Computed values

1. IrTiSi (space group Pnma, no. 62), neutral Si-on-Ir antisite, supercell size: 24 atoms, reference: pure elements: GGA-PBEsol formation enthalpy 1.60 eV
2. Ta2O5 (space group Pbam), neutral O vacancy (site 1 of 3), 28-atom cell, Ta-rich: GGA-PBEsol formation enthalpy 2.15 eV
3. BiSb3Se2Te4 (space group P1, no. 1), neutral Te monovacancy (next to 1 Bi and 5 Sb), supercell size: 30 atoms, reference: pure elements: PBE+D3 (remark: doubtful: it includes the strain energy of another functional's geometry) formation enthalpy 1.64 eV
4. Ga2SeS, neutral Ga monovacancy (next to 1 Ga and 3 Se) in a sheet, supercell size: 36 atoms, reference: pure elements: PET-OMat-S (machine-learned potential) formation enthalpy 2.08 eV
5. TaWO4 (space group P-421m, no. 113), neutral O monovacancy (next to 2 Ta and 1 W), supercell size: 24 atoms, reference: pure elements: SCAN (remark: doubtful: it includes the strain energy of another functional's geometry) formation enthalpy 6.23 eV
6. NbMoS2Se2 (space group P-6m2, no. 187), neutral Se-on-S antisite, supercell size: 24 atoms, reference: pure elements: PBE+D3(BJ) formation enthalpy 0.38 eV
7. CrAsBr (space group R3m, no. 160), neutral C interstitial, supercell size: 24 atoms, reference: pure elements: GGA-PBEsol formation enthalpy 1.89 eV
8. SrTiO2Se (space group P4mm), neutral Ti-on-Sr antisite, 30-atom cell, from the pure elements: GGA-PBEsol formation enthalpy 1.43 eV
9. Cu3AgTa2 (space group P3m1, no. 156), neutral Cu-on-Ag antisite, supercell size: 24 atoms, reference: pure elements: r²SCAN formation enthalpy -0.06 eV
10. AlBN2 (space group Cm), neutral B vacancy (site 1 of 3), 36-atom cell, from the pure elements: PBE+D3(BJ) formation enthalpy 7.00 eV
11. niobium(IV) sulfide (space group P63/mmc, no. 194), neutral S monovacancy, S-rich limit, 24-atom supercell: PBE+D3(BJ) formation enthalpy 2.73 eV
12. Ni3Co4VSi4 (space group Pm, no. 6), neutral Si-on-Ni antisite (site 3 of 3), supercell size: 24 atoms, reference: pure elements: GGA-PBEsol formation enthalpy 0.33 eV
13. HgCdS2 (space group P3m1, no. 156), neutral S monovacancy (site 5 of 6), supercell size: 36 atoms, reference: pure elements: MACE-MPA-0+D3(BJ) (machine-learned potential) formation enthalpy 2.21 eV
14. filled skutterudite Fe4LaSb12, neutral B interstitial, supercell size: 34 atoms, reference: pure elements: GGA-PBE formation enthalpy 1.71 eV
15. gallium monoarsenide, neutral Ga monovacancy, Ga-rich limit, 32-atom supercell: GGA-PBE (remark: doubtful: it includes the strain energy of another functional's geometry) formation enthalpy 3.08 eV
16. SnPbTe2 (space group R-3m, no. 166), neutral Pb self-interstitial, supercell size: 28 atoms, reference: pure elements: GGA-PBEsol formation enthalpy 2.22 eV